Computed values

formula; symmetry; method; result
triclinic RuP4; -; r2SCAN shifted to the HSE06 gap; "computed absorption onset relative to the band gap 0.35 eV; direct absorption onset at α = 10 μm⁻¹ 2.53 eV; optical absorption coefficient for vertical transitions at a wavelength of 589 nm 0.00 per μm; ideal solar cell efficiency for a 0.5 μm thick absorber with direct absorption only 15.0 %"
hexagonal Ni2Ga; P6_3/mmc; DFT (r2SCAN); "unscreened plasma energy of the conduction electrons 4.57 eV; minimum unscreened plasma energy over polarizations 3.14 eV; lowest plasmon excitation energy 14.89 eV; plasmonic quality factor −ε1/ε2 at 633 nm 0.58; solar absorptance αs (opaque) 38 %; daylight transmittance of a 10 nm film 39 %"